{"compound": "BaPdRhO6", "space_group": "P312", "system": "at 600 K", "method": "DFT-r2SCAN", "50% quantile of the κL-weighted phonon frequency distribution [cm-1]": 72, "90% quantile of the κL-weighted phonon frequency distribution [cm-1]": 260}
{"compound": "Bi5Zr2O12", "space_group": "C2/m", "method": "DFT-r2SCAN", "average volume per atom [Å³/atom]": 15.4}
{"compound": "MgMnIn4S8", "space_group": "R3m", "method": "DFT-HSE06", "high-frequency dielectric constant": 6.06, "optical index n": 2.46, "double refraction": 0.044, "reflectivity below the band gap": 0.178, "optical polarizability [Å³ per formula unit]": 46.9}
{"compound": "AgBO2", "space_group": "I-42d", "method": "DFT-r2SCAN", "NLO coefficient d_powder [pm/V]": 0.89, "maximum SHG coefficient d for parallel pump and harmonic polarizations [pm/V]": 1.21, "Miller's delta [pm/V]": 0.025}
{"compound": "GdGaGe2O7", "space_group": "P2_1/c", "system": "at 300 K", "method": "DFT-r2SCAN", "κph ∥ a [W m⁻¹ K⁻¹]": 3.9, "lattice contribution to the b-axis thermal conductivity [W m⁻¹ K⁻¹]": 5.3, "κ_lat (c axis) [W m⁻¹ K⁻¹]": 3.9}
{"compound": "Y4SnTe4", "space_group": "C2/m", "system": "electrons in the conduction band", "method": "r2SCAN with spin–orbit coupling", "remark": "The undoped crystal's own electrons and holes change the coefficient by 10 μV/K or more up to 10²⁰ per cm³ at 300 K, up to 10²⁰ at 600 K and up to 10²⁰ at 900 K, and the second set's often at heavier doping and lower temperature too. Those values hang on the overlap, and on giving electrons and holes the same relaxation time. r2SCAN can close a real gap. HSE06 gives these bands no gap", "Seebeck coefficient S at T = 600 K and doping concentration 1e+18 cm⁻³ [uV/K]": -46, "Seebeck coefficient S at T = 600 K and doping concentration 1e+19 cm⁻³ [uV/K]": -48, "Seebeck coefficient S at T = 600 K and doping concentration 1e+20 cm⁻³ [uV/K]": -58, "Seebeck coefficient S at T = 600 K and doping concentration 1e+21 cm⁻³ [uV/K]": -44}
{"compound": "ordered Ba0.25Sr0.75S", "space_group": "Cmmm", "system": "at 300 K", "method": "r2SCAN+rVV10", "κph ∥ a [W m⁻¹ K⁻¹]": 6.8, "lattice contribution to the b-axis thermal conductivity [W m⁻¹ K⁻¹]": 6.1, "κ_lat (c axis) [W m⁻¹ K⁻¹]": 7.7}
{"compound": "BaFeN2", "space_group": "Cmce", "method": "DFT-r2SCAN", "N rms displacement from equilibrium along a, ⟨u_a²⟩^(1/2), at 298 K [Å]": 0.103, "root mean square displacement (RMSD) of N along the crystallographic b axis at 298 K [Å]": 0.119, "root-mean-square displacement of nitrogen along the c axis at 298 K [Å]": 0.098}
{"compound": "YCu2O4", "space_group": "I41/a", "method": "DFT-r2SCAN", "frequency of the highest phonon mode [cm-1]": 655, "average phonon frequency [cm-1]": 352, "equivalent Debye temperature for the first phonon frequency moment [K]": 675, "max. phononic bandgap width [cm-1]": 0, "zero-point energy [meV/atom]": 65.4, "specific heat at constant volume at 298 K [J/(g K)]": 0.482}
{"compound": "Sr2SiTe2Se2", "space_group": "P2_1/m", "method": "r2SCAN+rVV10", "average Sr vibrational frequency ωav [cm-1]": 94, "average Si vibrational frequency ωav [cm-1]": 349, "average Te vibrational frequency ωav [cm-1]": 84, "average Se vibrational frequency ωav [cm-1]": 138}
{"compound": "Hf3TiN4", "space_group": "Pm-3m", "method": "DFT-r2SCAN", "volumetric expansion from zero-point vibrations relative to the static lattice [% of volume]": 0.56, "average atomic volume at 300 K [Å³/atom]": 11.26, "mass density at 300 K [g cm⁻³]": 11.79, "static-lattice bulk modulus [GPa]": 271, "bulk modulus at 0 K [GPa]": 266, "bulk modulus at 300 K [GPa]": 263}
{"compound": "Ba2MgP2", "space_group": "Cmc2_1", "system": "p-type carriers", "method": "r2SCAN with spin–orbit coupling", "Seebeck coefficient S at T = 600 K and doping concentration 1e+18 cm⁻³ [uV/K]": 599, "Seebeck coefficient S at T = 600 K and doping concentration 1e+19 cm⁻³ [uV/K]": 403, "Seebeck coefficient S at T = 600 K and doping concentration 1e+20 cm⁻³ [uV/K]": 223, "Seebeck coefficient S at T = 600 K and doping concentration 1e+21 cm⁻³ [uV/K]": 99}